First-principles data

Calculations on the etch step (*CH2)SiF2(CH3) + HF(g) + NH3(g) → *CH3 + NH3(g) + SiF3(CH3)(g) (HF breaking the last Si-C back bond, with NH3 as the proton's relay) on hydroxylated α-cristobalite SiO₂(101) (4.9 OH/nm², single silanols) (periodic slab with a lateral area of 1.63 nm²) with HSE06-D3(BJ)//r2SCAN+rVV10 with a ωB97M-V cluster correction (remark: r2SCAN+rVV10 missed its lab check on barriers; a higher saddle may lie on the way; a proton is already shared or passed in the adsorbed state; the saddle covers only a later part of the step) yield an E_act (adsorbed reactants → TS) of 1.77 eV.